Simulation summary

A Ga atom (bonded to 4 O; 2.74 Å from the defect) at interstitial H (charge -1; as a hydroxyl; nearest metals Ga at 2.4 Å, In at 2.6 Å, In at 2.7 Å, Ga at 2.7 Å and Ga at 2.9 Å) in low-density a-InGaZnO4 (ρ = 5.53 g/cm³) was studied in DFT (r2SCAN) (remark: not checked against measurements; a learned potential made the glass; metals trap two of the electrons, and in HSE06 such forms are almost never as stable as charge +1; without the cell's charged background, about 0.2 eV higher per unit of positive charge; with the core hole its sign may differ), where its initial-state Ga 1s binding-energy shift (relative to its element's mean in the defect-free film) equals 0.01 eV and its initial-state Ga 1s binding-energy shift (relative to the same atom without the defect) equals -0.04 eV.